{"formula": "purple plague (AuAl₂)", "sg": "#225", "case": "Bi(Au) center", "xc": "r2SCAN", "q_Bader(Bi) [e]": -1.88, "local magnetic moment on Bi [Bohr magnetons]": 0, "V_rel [Å³]": 17.1, "minimum Bi-Al distance [Å]": 2.89}
{"formula": "excess Bi atom in non-crystalline TaB₂", "case": "initially placed in the largest voids and relaxed, averaged over sites", "xc": "r2SCAN", "remark": "a learned potential made the glass", "Bader charge of Bi at its equilibrium site [e]": 0.21, "V_Bader(Bi) at the energy minimum [Å³]": 20.4, "on-site magnetic moment of bismuth in its relaxed configuration [Bohr magnetons]": 0, "separation of the bismuth atom from its closest neighbor in the relaxed state [Å]": 2.43}